rev-vdW-DF2//r²SCAN+rVV10 run on pyrrole adsorbed on hydroxylated α-Al2O3(0001), with 15.3 bridging OH per nm², 0.73 intact molecules per nm² (remark: not checked against measurements) finished: adsorption energy (negative if bound) = -0.60 eV
rev-vdW-DF2 run on Al(N(CH3)2)Cl2 adsorbed on Al-terminated γ-TiAl(110) (remark: this method missed its lab check) finished: adsorption energy E_ads (negative = bound) = -2.45 eV, E_form (ref. Al(s), CH4(g), NH3(g), HCl(g), H2(g)) = -2.99 eV
rev-vdW-DF2 run on Al(N(CH3)2)2(EtCp) adsorbed on Al/Ir-terminated IrAl(110) (remark: this method missed its lab check) finished: adsorption energy E_ads (negative = bound) = -3.60 eV, formation energy (reference phases: Al(s), CH4(g), NH3(g), H2(g)) = 6.72 eV
r²SCAN+rVV10 run on W(CO)6 on Ir(111) bearing a (2×2) quarter layer of O at fcc sites, 0.98 intact molecules per nm² (remark: not checked against measurements; at best metastable, as a reacted form is lower in r2SCAN+rVV10) finished: adsorption energy (negative if bound) = -0.86 eV
ωB97M-V//r²SCAN+rVV10 run on CH3 on hydroxylated monoclinic ZrO2(-111) with 4.5 bridging OH per nm², 0.75 intact molecules per nm² (remark: not checked against measurements) finished: adsorption energy (negative if bound) = -0.42 eV
r²SCAN+rVV10 run on La(iPrCp)3 adsorbed on α-cristobalite SiO2(101) with 4.9 single silanols per nm², 0.61 intact molecules per nm² (remark: this method missed its lab check) finished: adsorption energy (negative if bound) = -1.53 eV
optB88-vdW//rev-vdW-DF2 run on MoH2Cp2 adsorbed on Mo(110) precovered with 4.6 H per nm², slab cell with a surface area of 1.75 nm² (remark: the same calculation in rev-vdW-DF2 missed its lab check on clean surfaces) finished: adsorption energy E_ads (negative = bound) = -4.30 eV
RPBE-D3//r²SCAN+rVV10 run on NH2 on hydroxylated monoclinic HfO2(-111) with 2.3 terminal and 2.3 bridging OH per nm², 0.76 intact molecules per nm² (remark: not checked against measurements) finished: adsorption energy (negative if bound) = -1.10 eV
RPA@PBEsol//r²SCAN+rVV10 run on SiCl4 on hydroxyl-covered β-Ga2O3(010), terminal OH density 5.8 nm⁻², bridging OH density 5.8 nm⁻², 0.73 intact molecules per nm² (remark: not checked against measurements; at best metastable, as a reacted form is lower in r2SCAN+rVV10; a bond of the surface opens) finished: adsorption energy (negative if bound) = -0.70 eV
rev-vdW-DF2//r²SCAN+rVV10 run on Ta(NtBu)(NEt2)3 adsorbed on amorphous Si3N4 with 4.3 NH2 and 4.3 NH per nm², 0.43 intact molecules per nm² (remark: not checked against measurements; one small patch, and a learned potential made the glass; the surface is metastable, as it has a lower form) finished: adsorption energy (negative if bound) = -1.03 eV
r²SCAN+rVV10 run on SiH(NMe2)3 adsorbed on a free sheet of graphene, 0.77 intact molecules per nm² (remark: not checked against measurements) finished: adsorption energy (negative if bound) = -0.57 eV
vdW-DF2 run on GaEt3 adsorbed on bare W(110), coverage 0.88 per nm², intact (remark: the same calculation in r2SCAN+rVV10 missed its lab check; at best metastable, as a reacted form is lower in r2SCAN+rVV10) finished: adsorption energy (negative if bound) = -0.96 eV
optB88-vdW//rev-vdW-DF2 run on H2O adsorbed on Si-terminated CoSi2(111) precovered with 10.8 O per nm², 1.12 nm² cell (remark: the same calculation in rev-vdW-DF2 missed its lab check on clean surfaces; the surface itself rearranges; the layer rearranges into a lower form than its reference; the layer has a lower arrangement that the search missed; may include a further rebuilding of the surface) finished: adsorption energy E_ads (negative = bound) = -0.87 eV, adsorption energy penalty vs. the clean surface (positive = weaker binding) = -0.55 eV
rev-vdW-DF2 run on CFCOH* on Ru(0001) (remark: this method missed its lab check) finished: adsorption energy E_ads (negative = bound) = -4.44 eV, formation energy relative to H2O(g), CH4(g), HF(g) and H2(g) = 2.70 eV
r²SCAN+rVV10 run on Hf(NMe2)4 adsorbed on bare Si0.5Ge0.5(100), with buckled dimers (p(2×2)), 0.82 intact molecules per nm² (remark: this method missed its lab check; one random arrangement of the alloy; a bond of the surface opens) finished: adsorption energy (negative if bound) = -4.15 eV
rev-vdW-DF2 run on Al(dmap)(CH3)2 adsorbed on Al-terminated θ-CuAl2(001), dmap: 1-dimethylamino-2-propoxide (remark: this method missed its lab check) finished: adsorption energy E_ads (negative = bound) = -1.66 eV, E_form (ref. Al(s), CH4(g), H2O(g), NH3(g), H2(g)) = 2.56 eV